DFT results

InSSc2 (No. 166) | phonons alone in r2SCAN, at 300 K | r2SCAN electron mean free path at room temperature, including any spin-orbit correction: 6.4 nm | phonon-limited electrical resistivity at room temperature (r2SCAN, including any spin-orbit correction): 28.35 μΩ·cm